Calculated properties

compound; symmetry; theory; elastic tensor component C44 [GPa]; Voigt-Reuss-Hill Poisson ratio ν_VRH; vL (polycrystal) [km s⁻¹]; aggregate shear-wave velocity VS [km s⁻¹]; elastic-constant Debye temperature TD [K]
Au-Ag-Sn compound Au2AgSn4; R-3m; PET-MAD-S 1.6 (machine-learned potential); 14.56; 0.395; 3.070; 1.281; 149.3
YPt2Si; P63/mmc; PET-OMat-S (machine-learned potential); 59.83; 0.335; 4.204; 2.092; 264.6
Ti-Mo-Al compound Ti5Mo4Al; P4/mmm; PET-OMAD-S (machine-learned potential); 15.11; 0.412; 5.130; 1.982; 268.7
Mo-Mn-Ir compound MoMnIr2; P4/mmm; MACE-MPA-0 (machine-learned potential); 190.3; 0.229; 5.526; 3.277; 447.0